Calculations on I incorporated on the S sublattice (IS) (site 3 of 3) in dicopper tin trisulfide (Cc) (1 in every 18 substituted) with r2SCAN+D3(BJ)-ATM yield an energy of substitution of 1.0 eV. Calculations on I incorporated on the Br sublattice (IBr) in rock-salt silver(I) bromide (Fm-3m) (1 in every 16 substituted) with r2SCAN yield an energy of substitution of 0.3 eV. With PBEsol, we obtain for Sn incorporated on the Mg sublattice (SnMg) in AgMg2Pt9 (P4/mmm) (1 in every 8 substituted) an energy of substitution of 0.8 eV. Calculations on Pd incorporated on the Cd sublattice (PdCd) in stannite CdCu2SiTe4 (I-42m) (1 in every 4 substituted) with PBEsol yield an energy of substitution of 0.6 eV. With PET-OMat-S (machine-learned potential), we obtain for Si incorporated on the Ge sublattice (SiGe) (3-fold site) in Co2Ge4Hf3 (C2/m) (1 in every 16 substituted) an energy of substitution of -0.5 eV. Calculations on Si substituting for O (site 1 of 5) in CaGe2O5 (P-1) (1 in 20) with r2SCAN yield an energy of substitution of 5.9 eV. With r2SCAN, we obtain for Br incorporated on the O sublattice (BrO) in rhombohedral LAO (R-3c) (1 in every 24 substituted) (remark: doubtful: it includes the strain energy of another functional's geometry) an energy of substitution of 9.3 eV. With PBEsol, we obtain for Zn substituting for Al (next to 3 P and 1 Sb) in Al5PAsSb3 (R3m) (1 in 20) an energy of substitution of 0.5 eV.